Calculated properties

a free-standing (101) film of 6 cation layers cut from tetragonal (P42/nmc) ZrO2, indexed on a 3.6 × 3.6 × 5.2 Å cell, bare, doped with 2 Dy for Zr and 1 O vacancy per 45 Å² cell, dopants in the outermost cation layer
functional: PBEsol on r2SCAN+rVV10 geometries
remark: not checked against measurements
Dy solution energy with bixbyite Dy2O3 as the Dy source and monoclinic ZrO2 as the sink: -0.636 eV per Dy
change in the vacuum level difference across the slab relative to the undoped slab (surface closer to the dopants minus surface farther away): -0.46 eV

cubic cobalt disilicide (space group Fm-3m), unsupported 1.24-nm-thick nanosheet with (100) faces, made, 9 atomic layers, Si-terminated on both sides, ordered O adlayer of 7.1 atoms/nm² on the top surface, T = 300 K, transport along [001]
functional: r2SCAN
remark: not checked against measurements; magnetic here, unlike the bulk, perhaps spuriously
width-normalized ballistic conductance at ΔEF = -0.2 eV: 9.72 G₀/nm
width-normalized ballistic conductance at ΔEF = -0.1 eV: 9.54 G₀/nm
width-normalized ballistic conductance at ΔEF = +0.1 eV: 8.45 G₀/nm
width-normalized ballistic conductance at ΔEF = +0.2 eV: 8.13 G₀/nm

orthorhombic disilicon dinitride oxide (space group Cmc21), K_i center, in the lowest-energy configuration along its migration path
functional: r2SCAN
remark: not checked against measurements
lowest principal value of the elastic dipole tensor for q = +1, EF = E_VBM (positive = expansive): 5.4 eV
median eigenvalue of Pij for q = +1 and EF = Ev (positive = lattice expansion): 6.5 eV
elastic dipole tensor, max. principal value (q = +1, EF at VBM, > 0 for expansion): 12.3 eV

cubic carbon (space group Fd-3m), Ge_C–O_C, charge -1, spin 1/2, about C1 symmetry, nucleus: C with 1 O at 1.31 Å and 3 C at 1.50 to 1.53 Å, 3.03 Å from the atom with the most spin
functional: HSE06
isotropic HFCC for ¹³C: 26.6 MHz
dipolar ¹³C hyperfine coupling constant T (A∥ = a_iso + 2T): 4.62 MHz
net spin within the atom's Voronoi cell: 0.030 electrons
PAW-sphere s spin population of the atom: 0.004 electrons
Np↑ − Np↓ in the atom's PAW sphere: 0.019 electrons

Pt_W in a-W50Si20N30, mean of the per-site values
functional: PBEsol on r2SCAN geometries
remark: not checked against measurements; a learned potential made the glass; sites were chosen for an easy hop of the host's atom
activation barrier for a jump into an adjacent vacant W site: 0.49 eV

an O vacancy near the interface of amorphous Al2O3 on β-Ga2O3(-201), 1.1 Å into the amorphous Al2O3 from interface 1, at a site bonded to 3 Al, Fermi level at the VBM of β-Ga2O3, against O2 molecules
functional: r2SCAN
remark: one site in one model; not checked against measurements
defect formation energy in charge state +1: 4.35 eV
defect formation energy in charge state 0: 6.87 eV

bilayer of BiTeI (I-Bi-Te from the bottom) on BiTeI (Te-Bi-I from the bottom) in AbC BcA stacking, bottom-up stacking notation, uppercase anions
functional: HSE06 on r2SCAN+rVV10 geometries
remark: not checked against measurements
calculated bandgap: 1.97 eV

reaction of MoCl3F2 with HF to form MoCl2F3 and HCl in the gas phase
functional: ωB97X-D3(BJ)
ΔS of reaction at 1 bar and 298 K: 9.4 J/(mol K)
zero-point energy difference (products minus reactants): -4.2 kJ/mol

amorphous In-Ga-Zn oxide (In:Ga:Zn = 3:2:1), O atom (of a hydroxyl; neighbours Ga at 1.86 Å (which has 4 O), In at 2.19 Å (6 O); H at 0.995 Å; 1.0 Å from the defect) at interstitial H (charge +1; as a hydroxyl; nearest metals Ga at 2.5 Å, In at 2.7 Å, Zn at 2.8 Å, Ga at 3.1 Å and In at 3.1 Å)
functional: LAK ΔSCF on r2SCAN geometries
remark: a learned potential made the glass; includes a lasting rearrangement of the glass; without the cell's charged background, about 0.2 eV higher per unit of positive charge
O 1s core-level binding energy shift relative to the O average in the defect-free film: 2.23 eV

4H-SiC (space group P63mc), Cl on C's site next to P on Si's site, 4H polytype, charge -1, spin 1/2, on the hexagonal site of C and the quasi-cubic site of Si, about C1 symmetry, nucleus: C with 4 Si at 1.84 to 1.89 Å, 1.84 Å from the atom with the most spin
functional: r2SCAN on HSE06 geometries
net spin within the atom's Voronoi cell: 0.033 electrons

the reaction BH2I* → BH2* + I* on Mo(111)
functional: RPBE//rev-vdW-DF2
remark: no saddle was found on the path
barrier along the proposed path, relative to the adsorbed reactant: 0.02 eV

AlAs (F-43m) with Mg on 1.56% of the Al sites (3.4×10²⁰ cm⁻³), periodic array of neutral dopants, at the undoped r2SCAN lattice, no spin-orbit coupling
functional: r2SCAN
remark: not checked against measurements
number of valence-band holes per acceptor: 1

decomposition of surface-bound HCOOH to surface-bound CHOH and O on Rh(211) with 9.4 coadsorbed CO per nm², 1.07 nm² surface supercell
functional: rev-vdW-DF2
remark: not checked against measurements
reaction energy at infinite separation of the adsorbed species: 0.96 eV

beta-Ga2O3 (space group C2/m), Rh on Ga's site, charge +2, spin 1, on the Ga site with 6 O at a mean 2.00 Å, about Cs symmetry, nucleus: Ga with 4 O at 1.81 to 1.91 Å, 3.38 Å from the atom with the most spin, mean of 2 alike
functional: HSE06
CQ(⁶⁹Ga): 30.9 MHz
η: 0.81
net spin within the atom's Voronoi cell: 0.001 electrons
PAW-sphere s spin population of the atom: -0.001 electrons
Nd↑ − Nd↓ in the atom's PAW sphere: 0.003 electrons

Mn at the coincidence-site interface joining Ir(111) to TiN(001), one solute per 1.02 nm² of interface, lattice-matched at 16:11 surface cells with a 4.3° twist, mismatch strain of 3.6% and 0.3% taken up by TiN
functional: RPBE
remark: the same calculation in r2SCAN missed its lab check; an idealized interface, with no sites tried inside the TiN
free-surface minus interface segregation energy per solute atom (Rice-Wang, negative = embrittling), with the solute on the Ir fracture surface: -0.14 eV

orthorhombic Al2Ti (space group Cmmm), atomic site-swapping disorder, Bragg–Williams S = -0.01 (1 perfect order, 0 complete disorder), ferromagnetic initial moments, no thermal vibrations, orientationally averaged
functional: r2SCAN + Kubo-Greenwood on PBEsol geometries
remark: not checked against measurements; this functional tends to overestimate metals' moments; relaxed without spin
residual resistivity ρ_↑ of the spin channel parallel to the initial magnetic moments: 330 μΩ-cm
spin-resolved residual resistivity for spin opposite to the starting magnetization: 290 μΩ-cm

clean Ir(111), band of the C-H stretch of CH3 bonded to N (the lower in wavenumber of 2 such; 3 modes per cell) at the reacting site after the step Ti(NMe2)4 → Ti(NMe2)3* + NMe2*, 1.0 nm² supercell
functional: rev-vdW-DF2
remark: not checked against measurements; the product may have lower forms
infrared intensity I⊥ (per cell, field perpendicular to the surface plane): 0.9 km/mol

clean (101)-oriented anatase-type TiO2 surface, Xe atom (bonded to 2 F) of intact adsorbed XeF2, areal coverage of 0.86 per square nanometer
functional: HSE06 ΔSCF on r2SCAN+rVV10 geometries
remark: not checked against measurements; at best metastable, as a reacted form is lower; less sure, as electrons probably drifted into a level that the hole pulls down
XPS chemical shift of Xe 3d5/2 vs. Xe bonded to 2 F in XeF2(g): -1.08 eV

wurtzite ZnO (space group P63mc), Na on Zn's site next to S on O's site, charge 0, spin 1/2, about C3v symmetry, nucleus: Zn with 4 O at 1.96 to 1.98 Å, 4.58 Å from the atom with the most spin, mean of 6 alike
functional: DD-PBE0 on HSE06 geometries
remark: this charge is never the stable one
eQV_zz/h (⁶⁷Zn): 3.62 MHz
net spin within the atom's Voronoi cell: 0.001 electrons

Mn_W+O_Se complex, two substituents on neighbouring sites, in isolated free-standing monolayer 2H-WSe2
functional: dielectric-dependent range-separated hybrid r2SCAN
thermodynamically stable charge state with the Fermi level at mid-gap: 0.00 e
most positive stable charge state: 1 e
q_min (stable charge states): -1 e

missing O atom near the interface of an Al2SiO5 film on GaN(0001), interface 2 between GaN (N face, (000-1)) and amorphous Al2SiO5, 4.8 Å into the Al2SiO5, 3 Al nearest neighbours, EF at VBM (GaN), with respect to O2 molecules
functional: HISS
remark: one site in one model; not checked against measurements
defect formation energy in charge state +1: 3.19 eV

wurtzite GaN (space group P63mc), Li on Ga's site next to Sc on Ga's site, charge -1, spin 1/2, about C1 symmetry, nucleus: Ga with 4 N at 1.92 to 1.95 Å, 1.95 Å from the atom with the most spin
functional: HSE06
remark: the isotropic part lacks core polarization
smallest-magnitude principal value of the ⁶⁹Ga hyperfine tensor: -87.9 MHz
⁶⁹Ga A-tensor eigenvalue of intermediate magnitude: -94.9 MHz
⁶⁹Ga A-tensor eigenvalue of largest magnitude: -97.4 MHz

the gas-phase oxygen transfer Ir(Me-amd)(CO) + N2O → IrO(Me-amd)(CO) + N2, Me-amd: N,N'-dimethylacetamidinate
functional: transition-state theory with Eckart tunneling on r2SCAN-D4//ωB97X-D3(BJ)
remark: the same calculation in ωB97M-V missed its lab check on rates; needs a change of spin, so may be far slower; strong spin-orbit coupling is left out; a far lower saddle may exist
decadic logarithm of the infinite-pressure rate coefficient in cm³ s⁻¹ molecule⁻¹ for the singlet route at 100 °C: -10.6
decadic logarithm of the infinite-pressure rate coefficient in cm³ s⁻¹ molecule⁻¹ for the singlet route at 200 °C: -11.4
decadic logarithm of the infinite-pressure rate coefficient in cm³ s⁻¹ molecule⁻¹ for the singlet route at 300 °C: -11.9
decadic logarithm of the infinite-pressure rate coefficient in cm³ s⁻¹ molecule⁻¹ for the singlet route at 400 °C: -12.3

TaC (space group Fm-3m), free-standing 0.62 nm diameter [100] nanowire, 12 atoms per repeat, as Ta6C6, 300 K, current along the wire
functional: PBEsol on rescaled r2SCAN geometries
remark: not checked against measurements
ballistic conductance G with a rigid -0.2 eV shift of the Fermi level: 3.01 G₀
ballistic conductance G with a rigid -0.1 eV shift of the Fermi level: 3.12 G₀
ballistic conductance G with a rigid +0.1 eV shift of the Fermi level: 3.63 G₀
ballistic conductance G with a rigid +0.2 eV shift of the Fermi level: 3.88 G₀

protolysis of Ru(Et)Cp(CO)2 with CH3SH in the gas phase, yielding Ru(C2H5)(CH3S)(CO)2 + CpH
functional: transition-state theory with Eckart tunneling on ωB97M-V//ωB97X-D3(BJ)
remark: this method missed its lab check on rates; part of the path wasn't followed, so the barrier may be higher
log10 of the fraction of collisions leading to reaction at 100 °C (high-pressure limit): -23.4
log10 of the fraction of collisions leading to reaction at 200 °C (high-pressure limit): -19.7
log10 of the fraction of collisions leading to reaction at 300 °C (high-pressure limit): -17.3
log10 of the fraction of collisions leading to reaction at 400 °C (high-pressure limit): -15.5

amorphous In-Ga-Zn-O (In:Ga:Zn = 10:1:1), O atom (bonded to 3 In; to 4 In without the defect; 3.91 Å from the defect) at interstitial H (charge +1; as a hydroxyl; nearest metals In at 2.4 Å, In at 2.6 Å, In at 2.7 Å, In at 2.8 Å and In at 3.1 Å)
functional: HSE06 on r2SCAN geometries
remark: such values missed their lab check; a learned potential made the glass
C_Q(¹⁷O): 4.29 MHz

Nb substituting for Rh at the Σ5 (310)[001] symmetric tilt grain boundary in RhAl with the CsCl structure, A = 0.84 nm² per solute
functional: RPBE
remark: not checked against measurements
E_seg at the most stable segregation site, relative to a substitutional site in bulk RhAl (negative if bound): -1.58 eV

cleavage of SiH2(NH2)-SiH3 at its Si-Si bond by HF in water, as a cluster model for silicon-rich nitride, 3 additional explicit H₂O, etchant at 1 mol L⁻¹, associative reaction path
functional: ωB97M-V/SMD//B3LYP-D4
remark: this method missed its lab check
G_rel of the reactant complex (RC) at 25 °C, with the infinitely separated reactants set to zero: 10.2 kJ/mol
Gibbs free energy of the first transition state (Si-F bond formation) relative to the separated reactants at 25 °C: 15.6 kJ/mol
G_rel of the 1st intermediate (adduct, T = 25 °C, referenced to separated reactants): -42.8 kJ/mol
free energy of intermediate 2 (an adduct) with respect to the isolated reactants at 25 °C: 6.5 kJ/mol
G(TS3) − G(separated reactants), Si–Si breaks, 25 °C: 41.9 kJ/mol
G_rel of intermediate 3 (bond cleaved, new substituent on the central atom, 25 °C, zero at isolated reactants): 26.7 kJ/mol

a bilayer of ZrSSe (Se-Zr-S from the bottom) on ZrSSe (S-Zr-Se from the bottom) sliding from AbC AcB to AbC BaC stacking, sites lettered from the bottom, anions in capitals
functional: r2SCAN+rVV10
remark: not checked against measurements
shear-type domain boundary energy (Frenkel-Kontorova): 0.662 eV/nm
line energy of a tensile domain wall in the Frenkel-Kontorova model: 1.046 eV/nm
tensile domain wall width (Frenkel-Kontorova model): 7.16 nm

cubic ruthenium monoaluminide (space group Pm-3m), [210] tensile deformation with full transverse and shear relaxation
functional: r2SCAN
strain energy at 1% tensile strain: 1.1 meV per atom
strain energy at 2.5% tensile strain: 6.8 meV per atom
strain energy at 5% tensile strain: 26.1 meV per atom
strain energy at 7.5% tensile strain: 56.0 meV per atom
strain energy at 10% tensile strain: 95.0 meV per atom
strain energy at 12.5% tensile strain: 141.5 meV per atom

thermal Ni ALD on Ni(111) using Ni(Me-amd)2 followed by Zn(C2H5)2, doses: 10 Pa for 2 s then 100 Pa for 10 s, with 5 s purges, Me-amd: N,N'-dimethylacetamidinate
functional: a mean-field microkinetic model on optB88-vdW//rev-vdW-DF2 (worse than guessing on published processes)
remark: this model missed its lab check; the model has no sink for the precursor's carbon, so any that stays limits growth; no growth of Ni, with solid C favoured; that may be false, as this functional puts deposition too far uphill
net growth per cycle (GPC) of Ni at 200 °C: 0.00 atoms/nm²
net growth per cycle (GPC) of Ni at 300 °C: 0.012 atoms/nm²
net growth per cycle (GPC) of Ni at 400 °C: 0.017 atoms/nm²

dissociation of adsorbed NH3 into NH2* and H* on Al-terminated NiAl(100)
functional: harmonic transition-state theory on optB88-vdW//rev-vdW-DF2
remark: the same calculation in rev-vdW-DF2 missed its lab check on barriers
log10 of the forward rate coefficient in s⁻¹ at 200 °C: 6.0
log10 of the forward rate coefficient in s⁻¹ at 300 °C: 7.1
log10 of the forward rate coefficient in s⁻¹ at 400 °C: 7.9
log10 of the backward rate constant in site⁻¹ s⁻¹ at 300 °C and unit coverages: -2.7
log10 of the reactive sticking coefficient at 300 °C: 0.0